compound  symmetry  system  functional  remark  ω_max(Γ) [cm-1]
H5PCl2  Imm2  -  rev-vdW-DF2  without LO-TO splitting  2304
La6In2N  Fm-3m  -  PET-OMat-S (machine-learned potential)  without LO-TO splitting  274
Ir3Sn4  R-3m  -  MACE-MPA-0 (machine-learned potential)  without LO-TO splitting  166
KSrCO3F  P-6m2  -1% biaxial strain in the (0001) plane  DFT (PBEsol)  without LO-TO splitting  1437
C5FeS5  C2/c  at p = 2 GPa  r²SCAN+rVV10  without LO-TO splitting  1431
LaNi2Ga  P63/mmc  -  HISS  without LO-TO splitting  232
CsBe4As2P  C2/m  -  SevenNet-0 (machine-learned potential)  without LO-TO splitting  533
Sr2Bi2Se7  Imma  -  SevenNet-0 (machine-learned potential)  without LO-TO splitting  163
CrPd2Au6  C2/m  -  MACE-MPA-0 (machine-learned potential)  without LO-TO splitting  178
CaYCu4  F-43m  -  PET-MAD-S 1.6 (machine-learned potential)  without LO-TO splitting  207
Ag7Al  P-1  -  PET-MAD-S 1.6 (machine-learned potential)  without LO-TO splitting  195
Sc3As2Bi  P63/mmc  -  MACE-MPA-0 (machine-learned potential)  without LO-TO splitting  239